Calculated properties

When Al6As3P2Sb [P31m, no. 157] is calculated with GGA-PBEsol, the formation energy is -0.4 eV/atom.

When HfSi2Zr [Pmc21, no. 26] is calculated with PET-OMat-S (machine-learned potential), the formation energy is -0.9 eV/atom.

When LaBi3Al4O12 [Im-3m] is calculated with r²SCAN, the formation energy is -2.6 eV/atom.

We ran rSCAN on Ca12Ge3O4Si [Pmm2, no. 25] (remark: doubtful: it includes the strain energy of another functional's geometry) and found that its formation energy is -1.7 eV/atom.